Simulation summary

Be2PbSiP4 in I-4 / r2SCAN meta-GGA / G-modulus: 58 GPa / Young's modulus: 141 GPa
Cs2NaInCl6 in Fm-3m / r2SCAN meta-GGA / G-modulus: 13 GPa / Young's modulus: 33 GPa
perovskite TmCoO3 / r²SCAN+U / G-modulus: 117 GPa / Young's modulus: 301 GPa
tetragonal TbMn4Al8 in I4/mmm / r2SCAN meta-GGA / G-modulus: 83 GPa / Young's modulus: 193 GPa
rhombohedral TlBiSe2 in R-3m / r2SCAN meta-GGA / G-modulus: 22 GPa / Young's modulus: 55 GPa
Sc2SnC MAX phase / r2SCAN meta-GGA / G-modulus: 68.8 GPa / Young's modulus: 168 GPa
orthorhombic SrGd2O4 in Pnma / r2SCAN meta-GGA / G-modulus: 61 GPa / Young's modulus: 153 GPa
tetragonal PrGeSi in I41md / r2SCAN meta-GGA / G-modulus: 17 GPa / Young's modulus: 48 GPa
orthorhombic Y3GaO in Cmcm / r2SCAN meta-GGA / G-modulus: 57 GPa / Young's modulus: 140 GPa
monoclinic Sr3Se2S in Cc / r²SCAN+rVV10 / G-modulus: 4 GPa / Young's modulus: 11 GPa
rhombohedral Sc2C in R-3m / r2SCAN meta-GGA / G-modulus: 48.5 GPa / Young's modulus: 122 GPa
Pd6CuTe in Fm-3m / r2SCAN meta-GGA / G-modulus: 28 GPa / Young's modulus: 78 GPa
monoclinic La5Ge5Si2 in C2/m / r2SCAN meta-GGA / G-modulus: 37 GPa / Young's modulus: 93 GPa
rhombohedral Sc3TaZn3 in R3m / r2SCAN meta-GGA / G-modulus: 20 GPa / Young's modulus: 56 GPa
monoclinic Y3ZrN4 in C2/m / r2SCAN meta-GGA / G-modulus: 143 GPa / Young's modulus: 343 GPa
tetragonal BaMgSbF in P4/nmm / r2SCAN meta-GGA / G-modulus: 25 GPa / Young's modulus: 64 GPa
tetragonal YCuSb2 in P4/nmm / r2SCAN meta-GGA / G-modulus: 29 GPa / Young's modulus: 77 GPa
orthorhombic BiInO3 in Pna21 / r2SCAN meta-GGA / G-modulus: 48 GPa / Young's modulus: 126 GPa
tetragonal Pt4Si in P4/nmm / r2SCAN meta-GGA / G-modulus: 72 GPa / Young's modulus: 198 GPa
tetragonal CdInAlS4 in I-4 / r²SCAN+rVV10 / G-modulus: 18 GPa / Young's modulus: 47 GPa
Ca3SnF2 in Pnma / r2SCAN meta-GGA / G-modulus: 28 GPa / Young's modulus: 70 GPa
rhombohedral Mn4Co5Ga in R-3m / r2SCAN meta-GGA / G-modulus: 98 GPa / Young's modulus: 248 GPa
rhombohedral ScHf2NbCo8 in R3m / GGA-PBEsol / G-modulus: 108 GPa / Young's modulus: 277 GPa
tetragonal La2ZnSb4 in P-4m2 / r2SCAN meta-GGA / G-modulus: 31 GPa / Young's modulus: 78 GPa
orthorhombic Na2DyCl5 in Pnma / r²SCAN+rVV10 / G-modulus: 16 GPa / Young's modulus: 40 GPa
cubic K2SiH6 in Fm-3m / r²SCAN+rVV10 / G-modulus: 14 GPa / Young's modulus: 34 GPa
TlPr4Te3 in I4/mmm / r²SCAN+rVV10 / G-modulus: 32 GPa / Young's modulus: 81 GPa
sulfoapatite Ba10(PO4)6S / r2SCAN meta-GGA / G-modulus: 30 GPa / Young's modulus: 78 GPa
NbSe3 in P21/m / r²SCAN+rVV10 / G-modulus: 27 GPa / Young's modulus: 68 GPa; vs measured: Young's modulus = 250 GPa (298 K, along chain axis, vibrating reed)
trigonal NaSn4Se8 in P-3m1 / r²SCAN+rVV10 / G-modulus: 14 GPa / Young's modulus: 36 GPa
tetragonal HfMoO4 in I41/amd / r²SCAN+U / G-modulus: 145 GPa / Young's modulus: 371 GPa
monoclinic Cu2CdSnSe3S in Cm / r2SCAN meta-GGA / G-modulus: 23 GPa / Young's modulus: 61 GPa